DFT results

1. TiO2-II (Pbcn), (100) surface, 4.5 Å film: DFT (PBEsol) surface energy per unit area 1.21 J m-2 [expt.: TiO2 (rutile, P42/mnm): mean surface energy 2.2 J/m² (calorimetry)]
2. rhombohedral Al₃In₂P₄As (R3m), (11-20) face, 4.0 Å thick film: DFT (PBEsol) surface energy per unit area 0.65 J m-2